Calculated properties

According to HSE06, InB3NP3 [Pm, monoclinic] has a calculated band gap of 0.00 eV.
At the r2SCAN+rVV10 level, Zr2SOH2Br2 [Pm, monoclinic] shows a calculated band gap of 2.65 eV.
According to HSE06, Fe3Pd8 [C2/m, monoclinic] has a calculated band gap of 0.00 eV.
According to HSE06, orthorhombic CsPbBr3 (uniaxial ε_[001] = +2%, ε⊥ = 0) has a calculated band gap of 3.77 eV.
At the TPSS level, Hf3W [Immm, orthorhombic] (lattice parameters set to Ta3W values) shows a calculated band gap of 0.00 eV.
At the HSE06 level, W2Nb [Cmcm, orthorhombic] shows a calculated band gap of 0.00 eV.
According to HSE06, Rb2CaF2I2 [I4/mmm, tetragonal] has a calculated band gap of 5.22 eV.
At the PBEsol level, Zr4O2SbS [P-6m2] shows a calculated band gap of 0.00 eV.
At the HSE06 level, Ba2CN2H2 [P-3m1, trigonal] (remark: doubtful: two programs disagree under PBEsol) shows a calculated band gap of 3.99 eV.
According to SCAN, Be3HgS4 [P-43m] has a calculated band gap of 2.63 eV.
According to ωB97X, Ba2Sr2SnS5 [P1, triclinic] has a calculated band gap of 6.65 eV.
At the GW (G0W0 from PBE) level, HfO2 [P3121] shows a calculated band gap of 6.24 eV. When HfO2 (phase not stated) is measured, the band gap is 5.6 eV.